DFT results

| Crystal | Symmetry | System | Method | Remark | Result |
|---|---|---|---|---|---|
| electron-induced dipolar dissociation of gaseous LaCl2I into I⁻ and LaCl2⁺ | - | - | ωB97M-V//ωB97X-D3(BJ) | not checked against measurements | thermochemical threshold energy at 0 K 6.79 eV |
| gaseous GaMe(NHMe) | - | name: methyl(methylamido)gallium | binary-encounter-Bethe (BEB) theory on Hartree-Fock orbitals with an ωB97M-V threshold | not checked against measurements | total electron-impact ionization cross section at 50 eV 10.8 Å²; total electron-impact ionization cross section at 70 eV 11.4 Å²; total electron-impact ionization cross section at 100 eV 11.1 Å²; total electron-impact ionization cross section at 200 eV 8.89 Å²; total electron-impact ionization cross section at 500 eV 5.40 Å²; total electron-impact ionization cross section at 1000 eV 3.36 Å² |
| YRhIn | P-62m, No. 189 | r2SCAN-relaxed structure | LAK | - | ballistic conductance per area (across the (0001) plane) 0.481 ×10¹⁵ S/m²; ballistic conductance per area (across the (10-10) plane) 0.307 ×10¹⁵ S/m²; ballistic conductance per area (across the (11-20) plane) 0.311 ×10¹⁵ S/m²; ballistic conductance per area (across the (10-11) plane) 0.478 ×10¹⁵ S/m² |
| polar orthorhombic (Pca21) ZrO2 with Ge on 6.25% of the cation sites | - | (001) film at -3% biaxial strain, one quasi-random Zr30Ge2O64 cell, uniform polarization reversal with the polar and spacer layers swapping roles | r2SCAN+rVV10 | not checked against measurements | switching barrier 25.6 meV per formula unit; energy of the reversed state relative to the start, with the dopants left in place 0.0 meV per formula unit; spontaneous polarization (half the charge switched along c) 55.2 μC/cm² |
| monoclinic HfO2(001) sandwiched between Ti3AlC(001) electrodes | - | O on C's site (2.1 Å into the electrode from the electrode's outer plane; nearest its centre are O at 0.0 Å, Ti at 2.0 Å and Ti at 2.0 Å) in a stack | PBEsol on r2SCAN geometries | atoms' shifts narrowly missed their lab check; one small model of the interface; the stack's own moments are left out | initial-state Al 2p binding-energy shift caused by the defect (mean over 2 atoms 3.5 Å from the defect's centre) 0.04 eV; initial-state Al 2p binding-energy shift caused by the defect (mean over 4 atoms 3.6 Å from the defect's centre) 0.02 eV; initial-state C 1s binding-energy shift caused by the defect (mean over 2 atoms 4.0 Å from the defect's centre) 0.03 eV |
| amorphous multicomponent oxide with In, Ga and Zn cations in a mole ratio of 5:1:3 | - | In atom (bonded to 7 O; to 6 O without the defect; 2.54 Å from the defect) at interstitial H (charge -1; as H on metal; nearest metals In at 1.9 Å, In at 1.9 Å, In at 2.5 Å, In at 2.8 Å and Zn at 3.3 Å) | HSE06 on r2SCAN geometries | such values missed their lab check, which had only other elements; a learned potential made the glass; usually not the lowest form at this charge; the sign means little, as η is near 1 | quadrupole coupling C_Q of ¹¹⁵In 290 MHz |
| initial complex of TaCl5 with AlH(CH3)2 on the gas-phase ligand-exchange pathway to TaHCl4 + Al(CH3)2Cl | - | S = 0 | ωB97X-D3(BJ) | - | entropy at 298 K and 1 bar relative to the separated reactants -185.2 J/(mol K); Ta-C distance (additional bond between the two reactants) 2.36 Å; Ta-C Mayer bond order (additional bond between the two reactants) 0.66; total Hirshfeld charge on the first reactant's atoms 0.02 e |
| Si dangling bond with two Si and one O back bonds near the interface of Si(001) with a HfO2/SiO2 stack | - | 0.6 Å into the Si from interface 1, the upper (001) face of Si against SiO2, total charge 0, reaction: Si-H + HCl → Si-Cl + H2 | HISS | one path at one site in one model; the products have a lower arrangement; not checked against measurements | energy of the final state relative to the neutral passivated site alone and HCl in the gas 0.18 eV |
| OH-terminated amorphous HfO2 (6.7 OH nm⁻²) | - | (cyclopentadienyl)trimethoxohafnium adsorbed on a full inhibitor layer of bis(dimethylamino)dimethylsilane (bound by SiMe2(NMe2)2 + H* → SiC4H12N* + C2H7N; 1.7 per nm²), less one molecule per cell,, 1.19 nm² periodic slab model | transition-state theory on r2SCAN+rVV10 | not checked against measurements; one patch of a glass that a learned potential made; with estimated vibrations | Arrhenius activation energy of molecular desorption (250 °C) 1.99 eV; log10 of the prefactor of molecular desorption in s⁻¹ (250 °C) 24.1; log10 of the rate constant of molecular desorption in s⁻¹ (150 °C) 0.4; log10 of the rate constant of molecular desorption in s⁻¹ (250 °C) 4.9; log10 of the rate constant of molecular desorption in s⁻¹ (350 °C) 8.0 |
| gas-phase dissociative ionization e⁻ + Pt(cod) → Pt⁺ + cod + 2 e⁻ | - | cod: 1,5-cyclooctadiene | B2GP-PLYP-D3(BJ)//ωB97X-D3(BJ) | not checked against measurements; includes a large, rough spin-orbit shift | thermochemical threshold energy at 0 K 11.66 eV |
| alpha-quartz silica | P3221, No. 154 | nearest-neighbor C(Si)–Zr(Si) pair, charge 0, C1 symmetry, local vibrational mode: the highest of 5, in a phonon gap | HSE06 at r2SCAN's lattice | its lab check passed, but had no case like this; the structure may be metastable in r2SCAN | harmonic wavenumber 1061 cm-1 |
| V3Zn2N | P4132, No. 213 | r2SCAN-relaxed structure | PBEsol + Boltzmann transport with a constant mean free path | not checked against measurements | transverse orbital magnetoresistance Δρ/ρ (averaged over three axes, with field times mean free path at 100 T nm) 3.5 %; transverse orbital magnetoresistance Δρ/ρ (averaged over three axes, with field times mean free path at 1000 T nm) 99 %; longitudinal orbital magnetoresistance Δρ/ρ (averaged over three axes, with field times mean free path at 100 T nm) 2.1 %; longitudinal orbital magnetoresistance Δρ/ρ (averaged over three axes, with field times mean free path at 1000 T nm) 34 % |
| aluminum antimonide (AlSb) | F-43m, No. 216 | point defect Ru(Al) | HSE06 | spin-orbit coupling matters here, and is left out; less sure for a partly filled d or f shell | transition level above valence band (+1/0) 0.51 eV; transition level below conduction band (+1/0) 1.24 eV |
| polar orthorhombic (Pca21) ZrO2 with Al on 9.38% of the cation sites and V on 9.38% of the cation sites | - | fully relaxed (zero stress), one Zr26Al3V3O64 SQS realization, single ferroelectric domain, Voigt axes 1 ∥ long lattice vector and 3 ∥ P counted from fluorite | r2SCAN | not checked against measurements; the polar phase is strongly distorted | elastic constant C44 68 GPa; elastic constant C55 12 GPa; elastic constant C66 54 GPa |
| transfer of one nitrogen atom from adsorbed NHN to the Mo/N-terminated β-Mo2N(001) surface to leave adsorbed NH | - | - | optB88-vdW//rev-vdW-DF2 | the same calculation in rev-vdW-DF2 missed its lab check | activation barrier from the adsorbed reactant 0.99 eV |
| H-covered Ge(110) | - | reaction Ge2H6(g) + H* → GeH3* + GeH4(g) (exchange with a surface group; the molecule's Ge atom gives one of its own H atoms to the leaving group, and takes the surface's) at a surface Ge atom, 1.36 nm² cell | transition-state theory on r2SCAN+rVV10 | not checked against measurements | log10 of the rate of crossing the barrier in s⁻¹ (from the gas at 1 Torr, per free site, 300 °C) -8.3; log10 of the rate of crossing the barrier in s⁻¹ (from the gas at 1 Torr, per free site, 400 °C) -6.5; log10 of the rate of crossing the barrier in s⁻¹ (from the gas at 1 Torr, per free site, 500 °C) -5.2; log10 of the rate constant of crossing the barrier in s⁻¹ (from the adsorbed state, 300 °C) 0.4; log10 of the rate constant of crossing the barrier in s⁻¹ (from the adsorbed state, 400 °C) 2.3; log10 of the rate constant of crossing the barrier in s⁻¹ (from the adsorbed state, 500 °C) 3.7 |
| heavily phosphorus-doped SiGe (F-43m, 1.5×10²¹ dopant atoms/cm³ on 6.25% of the germanium sites) | - | ordered alloy, neutral dopants in a periodic supercell, undoped r2SCAN lattice parameters, without SOC | LAK on r2SCAN geometries | the same calculation in HSE06 missed its lab check | calculated change in the band gap (undoped host with as many electrons in jellium) -0.008 eV |
| isolated neutral P–Sb atom pair | - | lowest electronic state found, relative to the separated-atom limit | scalar-relativistic r2SCAN | not checked against measurements | interaction energy (0.7 Å apart) 508.8 eV; interaction energy (0.8 Å apart) 308.8 eV; interaction energy (0.9 Å apart) 193.2 eV; interaction energy (1 Å apart) 125.3 eV; interaction energy (1.1 Å apart) 83.33 eV; interaction energy (1.2 Å apart) 55.87 eV |
| amorphous multicomponent oxide with In, Ga and Zn cations in a mole ratio of 2:1:1 | - | O atom (bonded to 2 In and 1 Zn at 1.94 to 2.14 Å), quenched, defect-free, sample ID 4 | HSE06 on r2SCAN geometries | such values missed their lab check; a learned potential made the glass | quadrupole coupling C_Q of ¹⁷O 5.57 MHz |
| near-interface Mg_In defect in a-Al2O3/In2O3(001) (bixbyite) | - | distance to interface 1: 3.8 Å, bixbyite In2O3 side | TASK | one site in one model; a metastable level in HSE06; the same calculation in HSE06 missed its lab check | transition level above valence band of bixbyite In2O3 (+1/0) 0.14 eV; transition level above valence band of bixbyite In2O3 (0/-1) 0.04 eV |
| solid GaF3 | R-3c | etch reaction GaF3(s) + HNMe2(g) → GaF2(NMe2)(g) + HF(g) | ωB97M-V//r2SCAN+rVV10 | only r2SCAN+rVV10 has a lab check's verdict | overall reaction energy per atom removed 2.96 eV |
| a-InGaZnO4 at a low density of 5.24 g/cm³ | - | Zn atom (bonded to 3 O; to 4 O without the defect; 2.53 Å from the defect) at an O vacancy (charge +2; the missing O was bonded to 1 In and 3 Zn; nearest metals In at 2.2 Å, Zn at 2.3 Å, Zn at 2.4 Å, Zn at 2.5 Å and Ga at 3.6 Å) | HSE06 on r2SCAN geometries | such values missed their lab check; a learned potential made the glass; includes a lasting rearrangement of the glass | quadrupole coupling C_Q of ⁶⁷Zn 51.0 MHz |
| bare Si(001) slab with the (2×1) reconstruction | - | band of the Si-H stretch of SiH bonded to Ge and two Si (one mode per cell) at the reacting site after the step SiH2Cl2(g) → SiHCl2* + H* (at the two atoms of one dimer (bare Si and bare Ge)), slab model with a cell area of 2.4 nm² | r2SCAN+rVV10 | the product may have lower forms | mean length of the stretching bonds 1.491 Å; Cartesian force constant between the bond's two atoms (along the bond) 16.3 eV/Å² |
| bare Co(0001) | - | surface Co atom (bonded to H and 9 Co; level with the adsorbate-free surface's top heavy atom; one of 4 alike) beside reacted CoCp2 (split into C10H8Co (on Co) and 2 × H (on Co)), coverage 1.19 per nm² | r2SCAN ΔSCF on r2SCAN+rVV10 geometries | its lab check passed, but had no case like this; its calibration, in a metal, may not carry over; other products may be lower; about the mean of a spin-split line | core-level Co 2p3/2 binding energy (from the Fermi level, calibrated to one measured line) 778.36 eV |